an α-In2Se3-type monolayer of AlInS3 (S-Al-S-In-S from the bottom), the polar form is the one with its fourfold metal below, uniform polarization reversal at fixed lattice, starting with the fourfold metal below and sixfold above, s is the path length over all atoms by r2SCAN+rVV10 (remark: not checked against measurements) => vertical position of the middle anion relative to the mean of the two metal heights (positive up) at s = 2.57 Å -0.17 angstrom, vertical position of the middle anion relative to the mean of the two metal heights (positive up) at s = 2.95 Å -0.28 angstrom, vertical position of the middle anion relative to the mean of the two metal heights (positive up) at s = 3.33 Å -0.36 angstrom, vertical position of the middle anion relative to the mean of the two metal heights (positive up) at s = 3.59 Å -0.40 angstrom, vertical position of the middle anion relative to the mean of the two metal heights (positive up) at s = 3.91 Å -0.44 angstrom, vertical position of the middle anion relative to the mean of the two metal heights (positive up) at s = 4.18 Å -0.46 angstrom